Calculations on an O atom (bonded to 1 In and 2 Ga; 2.73 Å from the defect) at an O vacancy holding one H (charge +1; as H on metal; the missing O was bonded to 3 Ga; nearest metals Ga at 1.8 Å, Ga at 2.0 Å, Ga at 2.5 Å, Ga at 3.4 Å and In at 3.6 Å) in amorphous In-Ga-Zn oxide (In:Ga:Zn = 1:4:1) with DFT (r2SCAN) (remark: such values missed their lab check; a learned potential made the glass) yield a C_Q(¹⁷O) of 4.31 MHz and an electric field gradient asymmetry parameter of 0.43.
With r²SCAN with semicore states, we obtain for an O atom (bonded to 1 In and 2 Ga at 1.84 to 2.06 Å) in amorphous indium gallium zinc oxide with an atomic ratio of In:Ga:Zn = 1:2:1 (quenched, defect-free, sample ID 8) (remark: such values missed their lab check; a learned potential made the glass) a C_Q(¹⁷O) of 5.06 MHz.